Computed values

Task: estimate the r²SCAN+rVV10 result for alpha-ThC2 (C2/c).
Answer: magnetic moment per atom 0.00 Bohr magnetons per atom

Q: What does DFT-PBE give for hexagonal arsenic (#191)?
A: The magnetic moment per atom is 0.00 Bohr magnetons per atom.

Task: estimate the r²SCANh result for LiBO2 (R-3m).
Answer: magnetic moment per atom 0.00 Bohr magnetons per atom

When NdZn2 (Imma) is measured, the saturation moment per atom is 0.607 μB (KHg2 type).
Q: What does DFT (r2SCAN) give for orthorhombic NdZn2 (#74) (remark: 4f moments left out)?
A: The magnetic moment per atom is 0.00 Bohr magnetons per atom.

Task: estimate the r²SCAN+U+rVV10 result for monoclinic SrNi2(PO4)2·2H2O (#12).
Answer: magnetic moment per atom 0.00 Bohr magnetons per atom

Q: What does DFT-PBE give for rhombohedral Cs3Rb3Au2Te2 (#146)?
A: The magnetic moment per atom is 0.00 Bohr magnetons per atom.

Task: estimate the DFT (r2SCAN) result for BeIn2S4 (I-4).
Answer: magnetic moment per atom 0.00 Bohr magnetons per atom

Task: estimate the hybrid DFT (HSE06) result for orthorhombic Cs2AgSb (#63).
Answer: magnetic moment per atom 0.00 Bohr magnetons per atom

Q: What does r²SCAN+rVV10 give for tetragonal CsCuWSe4 (#85)?
A: The magnetic moment per atom is 0.00 Bohr magnetons per atom.

Task: estimate the DFT (r2SCAN) result for trigonal La2EuO2F4 (#164) (remark: the magnetic order is undecided).
Answer: magnetic moment per atom 0.78 Bohr magnetons per atom

Q: What does DFT-PBE give for orthorhombic RbAuS (#63)?
A: The magnetic moment per atom is 0.00 Bohr magnetons per atom.

Q: What does DFT-PBE give for cubic Li2MgAg (#225)?
A: The magnetic moment per atom is 0.00 Bohr magnetons per atom.